Relaxed structures from a DFT study of interstitial Ag at the Te core of the 30° Shockley partial in CdTe (F-43m)

They can include metastable forms and reference structures, such as a clean host or a free molecule. Learned potentials proposed many of the starting structures, and made any amorphous part.

The defect in the dipole's cell (AgCd288Te288, charge +1), relaxed in r2SCAN:
577
Lattice="24.8616 -22.7179 1.0841 23.4425 22.7179 -1.3517 0 0 18.5481" pbc="T T T"
Cd 33.176 11.865 -0.655
Cd 17.092 11.757 -0.56
Te 17.127 14.617 -0.555
Te 27.881 7.088 -0.458
Cd 22.484 7.997 -0.454
Cd 30.537 8.06 -0.528
Te 22.476 10.84 -0.492
Te 30.516 10.886 -0.547
Cd 25.152 11.797 -0.488
Te 25.177 14.637 -0.46
Cd 19.82 15.549 -0.473
Cd 27.853 15.607 -0.498
Cd 27.951 4.257 -0.364
Te 19.885 18.4 -0.388
Te 27.908 18.443 -0.411
Cd 22.58 19.364 -0.366
Te 30.879 -0.502 -0.133
Cd 25.527 0.469 -0.142
Cd 33.489 0.52 -0.132
Cd 17.619 0.474 0.017
Cd 23.039 -3.316 0.076
Cd 31.106 -3.34 0.104
Te 20.382 -4.269 0.166
Te 36.625 -4.207 0.199
Cd 36.603 -7.092 0.313
Te 15.05 -0.661 0.252
Te 17.788 -8.072 0.379
Cd 15.103 -3.454 0.521
Cd 12.414 -7.106 0.641
Cd 39.335 -3.387 0.606
Te 9.734 -8.035 0.751
Te 12.406 -4.292 0.765
Cd 7.144 -3.295 0.875
Te 39.595 -0.509 0.913
Te 47.59 -0.509 0.857
Cd 44.943 0.458 0.919
Te 7.255 -0.456 0.991
Cd 12.566 0.43 1.109
Cd 4.609 0.503 1.082
Te 4.864 3.334 1.313
Cd 7.573 4.271 1.33
Cd 39.952 4.373 1.326
Te 13.021 3.249 1.448
Te 7.647 7.118 1.42
Te 39.928 7.174 1.414
Cd 10.358 8.001 1.527
Cd 37.237 0.759 1.564
Te 37.25 3.513 1.638
Cd 34.534 8.128 1.632
Cd 13.068 11.793 1.625
Te 15.737 6.978 1.714
Te 34.53 10.938 1.654
Cd 15.76 4.094 1.773
Te 31.896 7.117 1.787
Cd 18.413 7.95 1.813
Te 18.435 10.81 1.764
Te 26.504 10.864 1.829
Cd 21.117 11.76 1.825
Cd 29.172 11.832 1.778
Te 21.155 14.611 1.845
Te 29.185 14.663 1.814
Te 21.265 3.29 1.922
Cd 31.932 4.297 1.867
Te 23.855 7.077 1.869
Cd 26.524 8.029 1.859
Cd 23.838 15.572 1.861
Te 23.902 18.415 1.945
Cd 26.586 19.395 1.916
Te 29.306 3.297 1.962
Cd 23.929 4.24 1.961
Te 26.879 -0.488 2.188
Te 34.873 -0.499 2.198
Cd 21.567 0.466 2.197
Cd 29.525 0.473 2.17
Te 18.939 -0.493 2.329
Cd 24.393 -18.449 2.44
Te 24.395 -4.259 2.399
Te 32.5 -4.255 2.436
Cd 27.061 -3.321 2.377
Te 21.712 -19.433 2.517
Te 24.469 -15.614 2.529
Cd 27.151 -14.655 2.491
Te 27.177 -11.814 2.521
Cd 29.859 -10.876 2.525
Te 29.854 -8.028 2.49
Cd 24.463 -7.094 2.493
Cd 32.539 -7.114 2.536
Cd 35.191 -3.368 2.481
Cd 19.032 -3.323 2.483
Cd 19.178 -14.637 2.63
Te 35.241 -11.852 2.601
Cd 21.828 -10.865 2.58
Te 37.948 -8.052 2.646
Te 21.794 -8.037 2.568
Te 19.156 -11.821 2.685
Cd 16.46 -7.176 2.724
Cd 40.647 -7.16 2.845
Te 16.439 -4.379 2.801
Cd 13.771 -10.861 2.864
Te 13.764 -8.049 2.939
Te 40.702 -4.293 2.923
Cd 43.417 -3.375 3.016
Cd 8.413 -7.075 3.082
Cd 11.129 -3.243 3.105
Te 8.455 -4.252 3.178
Te 43.594 -0.526 3.227
Cd 40.984 0.509 3.238
Cd 8.598 0.489 3.314
Te 3.272 -0.479 3.389
Te 11.219 -0.447 3.4
Cd 0.62 0.475 3.448
Te 8.91 3.324 3.644
Te 41.181 3.312 3.629
Cd 38.588 8.11 3.747
Cd 11.66 4.151 3.778
Te 11.692 7.028 3.846
Te 35.899 7.212 3.941
Cd 35.854 4.417 3.97
Cd 14.387 7.95 4.017
Te 14.405 10.822 3.954
Cd 33.178 11.868 3.982
Te 17.192 3.214 4.121
Te 19.805 7.046 4.136
Cd 30.539 8.061 4.109
Te 22.475 10.839 4.145
Te 30.518 10.888 4.091
Cd 17.09 11.757 4.076
Cd 25.151 11.796 4.149
Te 17.126 14.617 4.082
Cd 27.85 15.607 4.138
Te 33.283 3.323 4.193
Cd 19.852 4.196 4.22
Te 27.883 7.09 4.179
Cd 22.481 7.994 4.183
Te 25.175 14.636 4.177
Cd 19.819 15.549 4.164
Te 19.884 18.4 4.248
Te 27.902 18.442 4.226
Te 14.929 -0.649 4.296
Te 25.303 3.299 4.291
Cd 27.954 4.26 4.273
Cd 22.579 19.365 4.269
Te 22.904 -0.488 4.527
Te 30.879 -0.501 4.503
Cd 25.547 0.474 4.505
Cd 33.49 0.519 4.505
Cd 17.465 0.381 4.645
Cd 28.393 -18.439 4.718
Te 28.431 -4.259 4.704
Cd 23.046 -3.319 4.72
Cd 31.106 -3.339 4.741
Te 25.704 -19.41 4.752
Cd 20.427 -18.449 4.844
Te 28.481 -15.598 4.805
Cd 31.171 -14.654 4.82
Te 31.209 -11.805 4.845
Cd 25.835 -10.874 4.841
Te 25.815 -8.036 4.813
Cd 28.49 -7.102 4.803
Te 20.393 -4.268 4.808
Te 36.625 -4.207 4.835
Te 20.474 -15.623 4.94
Cd 23.151 -14.656 4.854
Te 23.158 -11.824 4.893
Cd 33.903 -10.889 4.909
Te 33.915 -8.026 4.863
Cd 20.45 -7.092 4.893
Cd 36.603 -7.092 4.949
Cd 17.817 -10.906 5.022
Te 17.803 -8.094 5.039
Cd 15.089 -3.28 5.132
Te 15.124 -11.797 5.169
Cd 39.335 -3.387 5.243
Cd 12.423 -7.092 5.273
Te 9.742 -8.033 5.387
Te 12.424 -4.286 5.392
Cd 7.138 -3.293 5.506
Te 47.59 -0.508 5.493
Te 7.226 -0.454 5.621
Te 39.596 -0.509 5.551
Cd 44.943 0.458 5.556
Cd 4.586 0.506 5.719
Cd 12.924 0.354 5.913
Te 4.859 3.336 5.95
Cd 7.568 4.277 5.955
Cd 39.951 4.371 5.964
Te 13.048 3.236 6.113
Te 7.644 7.124 6.055
Te 39.928 7.172 6.053
Cd 10.355 8.008 6.149
Cd 37.237 0.758 6.203
Te 37.25 3.512 6.276
Te 15.745 6.999 6.349
Cd 34.535 8.13 6.269
Te 34.532 10.94 6.29
Cd 13.069 11.795 6.26
Cd 15.763 4.121 6.389
Te 31.897 7.119 6.425
Cd 18.423 7.957 6.444
Te 18.438 10.816 6.401
Cd 29.172 11.831 6.414
Te 29.184 14.662 6.45
Cd 31.934 4.298 6.505
Te 23.855 7.075 6.506
Cd 26.523 8.028 6.496
Te 26.503 10.864 6.466
Cd 21.12 11.764 6.461
Te 21.156 14.614 6.482
Cd 23.838 15.573 6.498
Te 21.263 3.291 6.556
Te 29.308 3.298 6.599
Cd 23.928 4.237 6.597
Te 23.9 18.416 6.582
Cd 26.583 19.396 6.552
Te 26.891 -0.489 6.834
Te 34.872 -0.499 6.836
Cd 21.525 0.465 6.815
Cd 29.535 0.475 6.811
Te 18.894 -0.495 6.936
Te 24.404 -4.263 7.041
Cd 27.068 -3.322 7.017
Cd 24.391 -18.448 7.076
Cd 27.151 -14.654 7.126
Te 29.854 -8.027 7.126
Cd 24.468 -7.096 7.133
Te 32.499 -4.254 7.073
Cd 35.191 -3.367 7.118
Cd 19.026 -3.318 7.116
Te 21.711 -19.432 7.154
Te 24.469 -15.614 7.166
Te 27.176 -11.813 7.158
Te 35.241 -11.846 7.234
Cd 21.832 -10.867 7.218
Cd 29.859 -10.875 7.161
Te 21.8 -8.041 7.206
Cd 32.538 -7.113 7.171
Cd 19.181 -14.646 7.272
Te 19.162 -11.831 7.332
Te 37.949 -8.05 7.283
Cd 16.444 -7.132 7.342
Te 16.41 -4.33 7.387
Cd 13.774 -10.859 7.5
Cd 40.648 -7.159 7.482
Te 13.764 -8.047 7.573
Te 40.703 -4.293 7.56
Cd 8.412 -7.077 7.712
Cd 43.418 -3.375 7.653
Cd 11.129 -3.281 7.721
Te 8.447 -4.253 7.812
Te 43.596 -0.526 7.866
Cd 8.563 0.528 7.922
Cd 40.986 0.509 7.876
Te 3.266 -0.479 8.032
Te 11.179 -0.463 7.965
Cd 0.614 0.476 8.089
Te 8.913 3.345 8.275
Te 41.182 3.312 8.267
Cd 11.666 4.188 8.399
Cd 38.589 8.112 8.384
Te 11.69 7.054 8.477
Cd 35.855 4.419 8.608
Te 35.9 7.214 8.578
Te 14.406 10.829 8.592
Cd 33.179 11.87 8.617
Te 17.198 3.236 8.748
Cd 14.39 7.959 8.651
Cd 30.539 8.062 8.746
Te 30.519 10.889 8.727
Cd 17.093 11.76 8.713
Te 17.128 14.62 8.719
Te 33.284 3.324 8.831
Te 19.808 7.053 8.773
Te 27.883 7.09 8.816
Cd 22.485 7.998 8.819
Te 22.477 10.842 8.782
Cd 25.153 11.798 8.786
Te 25.177 14.638 8.813
Cd 19.821 15.551 8.802
Cd 27.852 15.609 8.774
Te 14.914 -0.611 8.935
Te 25.301 3.297 8.927
Cd 19.861 4.205 8.855
Cd 27.953 4.259 8.91
Te 19.885 18.402 8.886
Te 27.902 18.445 8.862
Cd 22.58 19.365 8.908
Te 22.888 -0.488 9.143
Te 30.882 -0.501 9.146
Cd 25.533 0.471 9.136
Cd 33.493 0.52 9.145
Te 28.433 -4.26 9.346
Cd 17.463 0.411 9.25
Te 25.701 -19.409 9.389
Cd 28.389 -18.437 9.353
Te 28.48 -15.596 9.442
Cd 28.493 -7.103 9.442
Te 20.39 -4.272 9.436
Cd 23.043 -3.317 9.352
Cd 31.108 -3.339 9.379
Cd 20.428 -18.45 9.483
Cd 23.153 -14.656 9.492
Cd 31.17 -14.651 9.455
Te 23.16 -11.824 9.533
Te 31.209 -11.803 9.481
Cd 25.837 -10.875 9.48
Cd 33.902 -10.885 9.542
Te 25.818 -8.037 9.454
Te 33.915 -8.022 9.499
Cd 20.449 -7.096 9.526
Te 36.626 -4.206 9.472
Te 20.476 -15.625 9.583
Cd 36.604 -7.091 9.586
Cd 17.814 -10.891 9.653
Te 17.793 -8.076 9.655
Cd 15.073 -3.267 9.716
Te 15.124 -11.794 9.806
Cd 12.423 -7.094 9.903
Cd 39.336 -3.387 9.88
Te 9.741 -8.03 10.021
Te 12.421 -4.283 10.025
Cd 7.135 -3.287 10.136
Te 47.592 -0.508 10.136
Te 39.597 -0.509 10.188
Cd 44.944 0.456 10.196
Te 7.24 -0.446 10.25
Cd 12.732 0.406 10.335
Cd 4.593 0.504 10.355
Te 4.856 3.336 10.585
Cd 7.561 4.281 10.586
Cd 39.953 4.374 10.601
Te 13.026 3.248 10.736
Te 7.641 7.127 10.692
Te 39.929 7.175 10.69
Cd 37.239 0.761 10.841
Cd 10.347 8.023 10.781
Te 37.251 3.515 10.913
Cd 34.534 8.131 10.906
Te 34.531 10.942 10.927
Cd 13.069 11.798 10.898
Cd 15.752 4.117 11.008
Te 15.74 6.995 10.985
Te 18.437 10.815 11.038
Cd 31.932 4.298 11.142
Te 23.856 7.076 11.143
Te 31.896 7.119 11.062
Cd 18.42 7.955 11.079
Cd 26.524 8.029 11.133
Te 26.504 10.865 11.103
Cd 21.12 11.763 11.098
Cd 29.173 11.832 11.05
Te 21.157 14.613 11.12
Te 29.185 14.664 11.086
Cd 23.84 15.573 11.136
Te 21.265 3.292 11.194
Te 29.306 3.297 11.237
Cd 23.931 4.238 11.234
Te 23.904 18.416 11.221
Cd 26.587 19.397 11.191
Cd 21.54 0.468 11.442
Cd 29.524 0.474 11.448
Te 18.904 -0.502 11.532
Te 26.878 -0.489 11.469
Te 34.875 -0.498 11.475
Cd 24.392 -18.449 11.715
Te 24.397 -4.26 11.678
Te 32.501 -4.254 11.711
Cd 19.037 -3.327 11.748
Cd 27.063 -3.322 11.654
Te 21.713 -19.434 11.793
Te 24.47 -15.615 11.804
Cd 27.152 -14.655 11.765
Te 27.179 -11.814 11.797
Cd 29.861 -10.876 11.799
Te 21.796 -8.038 11.844
Te 29.857 -8.029 11.765
Cd 24.466 -7.095 11.77
Cd 32.54 -7.113 11.809
Cd 35.193 -3.367 11.756
Cd 19.179 -14.634 11.908
Te 35.239 -11.835 11.87
Cd 21.83 -10.865 11.856
Te 37.949 -8.048 11.921
Te 19.157 -11.818 11.966
Cd 16.443 -7.145 11.971
Te 16.41 -4.333 11.976
Cd 13.773 -10.86 12.136
Cd 40.649 -7.158 12.119
Te 13.76 -8.045 12.208
Te 40.703 -4.292 12.197
Cd 8.412 -7.077 12.346
Cd 43.418 -3.375 12.291
Te 8.439 -4.25 12.446
Cd 11.12 -3.296 12.354
Te 11.172 -0.458 12.538
Te 43.595 -0.526 12.504
Cd 40.986 0.51 12.513
Cd 8.543 0.534 12.572
Te 3.28 -0.478 12.674
Cd 0.626 0.474 12.728
Te 8.903 3.348 12.912
Te 41.182 3.312 12.904
Cd 11.644 4.218 13.016
Cd 38.589 8.115 13.021
Te 11.684 7.074 13.11
Cd 35.854 4.421 13.244
Te 35.901 7.216 13.215
Te 14.406 10.829 13.229
Cd 14.391 7.96 13.289
Cd 33.178 11.871 13.255
Te 17.195 3.242 13.377
Te 19.805 7.054 13.41
Cd 30.538 8.062 13.383
Te 22.477 10.841 13.419
Te 30.519 10.889 13.364
Cd 17.093 11.76 13.351
Cd 25.153 11.798 13.423
Te 17.128 14.62 13.356
Cd 19.821 15.55 13.438
Cd 27.853 15.609 13.413
Te 14.947 -0.628 13.513
Te 33.284 3.324 13.468
Cd 19.868 4.208 13.493
Cd 27.951 4.258 13.547
Te 27.882 7.089 13.453
Cd 22.485 7.997 13.456
Te 25.178 14.638 13.451
Te 19.886 18.401 13.523
Te 27.907 18.445 13.501
Cd 22.581 19.365 13.546
Te 25.298 3.296 13.566
Te 22.872 -0.487 13.786
Te 30.88 -0.502 13.779
Cd 17.535 0.436 13.841
Cd 25.523 0.469 13.775
Cd 33.49 0.521 13.78
Te 25.704 -19.41 14.027
Cd 28.392 -18.438 13.993
Te 28.432 -4.26 13.98
Cd 23.039 -3.317 13.989
Cd 31.108 -3.34 14.016
Cd 20.428 -18.448 14.119
Te 28.481 -15.598 14.081
Cd 23.153 -14.656 14.129
Cd 31.171 -14.653 14.096
Te 31.21 -11.805 14.121
Cd 25.838 -10.875 14.116
Te 25.817 -8.037 14.089
Te 33.916 -8.022 14.138
Cd 28.493 -7.103 14.078
Te 20.38 -4.265 14.08
Te 36.626 -4.206 14.11
Te 20.475 -15.622 14.216
Te 23.161 -11.824 14.169
Cd 33.902 -10.884 14.184
Cd 20.447 -7.094 14.164
Cd 36.604 -7.091 14.225
Cd 17.811 -10.879 14.29
Te 17.785 -8.061 14.296
Cd 15.082 -3.36 14.307
Te 15.124 -11.79 14.443
Cd 12.421 -7.1 14.542
Cd 39.336 -3.386 14.517
Te 9.739 -8.027 14.658
Te 12.415 -4.28 14.657
Cd 7.141 -3.29 14.783
Te 39.595 -0.508 14.824
Te 47.593 -0.508 14.771
Cd 44.945 0.458 14.831
Te 7.261 -0.45 14.908
Cd 12.583 0.477 14.862
Cd 4.609 0.501 15
Te 4.86 3.334 15.224
Cd 7.563 4.277 15.237
Cd 39.952 4.374 15.238
Te 13.015 3.267 15.347
Te 7.643 7.122 15.332
Te 39.928 7.175 15.326
Cd 10.348 8.02 15.429
Cd 37.237 0.76 15.476
Te 37.25 3.514 15.549
Cd 34.535 8.132 15.543
Cd 13.07 11.795 15.538
Cd 15.758 4.109 15.648
Te 15.737 6.987 15.623
Te 34.532 10.944 15.564
Te 31.897 7.119 15.698
Cd 18.418 7.952 15.719
Te 18.435 10.811 15.675
Te 26.504 10.864 15.74
Cd 21.118 11.761 15.735
Cd 29.173 11.834 15.688
Te 29.189 14.666 15.724
Te 21.258 3.288 15.833
Cd 31.933 4.298 15.778
Te 23.853 7.073 15.78
Cd 26.522 8.028 15.77
Te 21.156 14.612 15.757
Cd 23.839 15.572 15.773
Cd 26.587 19.395 15.83
Te 29.306 3.297 15.873
Cd 23.927 4.234 15.872
Te 23.904 18.415 15.858
Te 26.879 -0.49 16.1
Te 34.873 -0.499 16.11
Cd 21.518 0.462 16.09
Cd 29.525 0.474 16.082
Ag 14.943 -0.715 16.165
Te 18.866 -0.495 16.186
Te 24.396 -4.261 16.311
Te 32.5 -4.255 16.348
Cd 27.062 -3.323 16.289
Te 21.713 -19.432 16.429
Cd 24.394 -18.449 16.352
Te 24.47 -15.614 16.441
Cd 27.152 -14.655 16.403
Te 27.178 -11.815 16.434
Cd 29.86 -10.876 16.438
Te 29.855 -8.029 16.402
Cd 24.466 -7.095 16.405
Cd 32.54 -7.115 16.449
Cd 35.191 -3.367 16.393
Cd 19.026 -3.33 16.397
Cd 19.179 -14.636 16.542
Te 35.239 -11.838 16.51
Cd 21.831 -10.866 16.491
Te 21.796 -8.038 16.478
Te 19.157 -11.82 16.596
Te 37.949 -8.05 16.558
Cd 16.439 -7.128 16.618
Te 16.386 -4.31 16.641
Cd 13.774 -10.855 16.774
Te 13.758 -8.039 16.849
Cd 40.648 -7.159 16.756
Te 40.703 -4.293 16.834
Cd 43.418 -3.375 16.927
Cd 8.416 -7.072 16.989
Cd 11.142 -3.277 17.009
Te 8.46 -4.245 17.087
Te 43.594 -0.526 17.139
Cd 40.985 0.509 17.149
Te 11.249 -0.446 17.2
Cd 8.601 0.503 17.231
Te 3.278 -0.48 17.307
Cd 0.624 0.475 17.363
Te 41.182 3.312 17.54
Te 8.91 3.331 17.552
Cd 11.648 4.193 17.671
Te 11.688 7.055 17.749
Cd 38.588 8.114 17.658
Cd 35.854 4.42 17.881
Te 35.9 7.215 17.851
Cd 14.391 7.951 17.932
Te 14.406 10.822 17.867
Te 17.189 3.245 18.023
Te 19.804 7.054 18.049
Te 33.284 3.324 18.104
Cd 19.866 4.21 18.135
Te 25.299 3.296 18.202
Te 22.878 -0.487 18.417
Cd 28.394 -18.439 18.633
Te 28.43 -4.26 18.616
Te 25.705 -19.41 18.664
Te 28.482 -15.598 18.718
Cd 31.172 -14.654 18.736
Te 25.815 -8.036 18.725
Cd 28.491 -7.103 18.715
Cd 20.428 -18.448 18.755
Cd 23.152 -14.656 18.765
Te 23.159 -11.823 18.805
Te 31.21 -11.806 18.759
Cd 25.835 -10.874 18.753
Cd 33.903 -10.889 18.826
Te 33.916 -8.026 18.776
Cd 20.446 -7.097 18.8
Te 20.474 -15.622 18.851
Cd 17.812 -10.888 18.921
Te 15.123 -11.792 19.079
